Calculated properties

compound, space group, theory, remark, result
lithium cobalt chromium oxide (Li3CoCr3O8), "R-3m, no. 166", r2SCAN+U, the magnetic order is undecided, largest atom-resolved magnetic moment 2.40 Bohr magnetons; spontaneous magnetization 0.00 T
sodium molybdenum fluoride (NaMoF4), "C2/c, no. 15", r²SCAN, -, largest atom-resolved magnetic moment 0.96 Bohr magnetons; spontaneous magnetization 0.00 T; energy gain of the FM state over the most stable alternative spin configuration -236 meV per magnetic atom
lithium ruthenium tungsten oxide (LiRuWO6), "Pbcn, no. 60", r2SCAN+rVV10, -, largest atom-resolved magnetic moment 1.32 Bohr magnetons; spontaneous magnetization 0.00 T; energy gain of the FM state over the most stable alternative spin configuration -153 meV per magnetic atom
nickel vanadium oxide (Ni5VO8), "F-43m, no. 216", r2SCAN+U, -, largest atom-resolved magnetic moment 1.86 Bohr magnetons; spontaneous magnetization 0.41 T; energy gain of the FM state over the most stable alternative spin configuration -109 meV per magnetic atom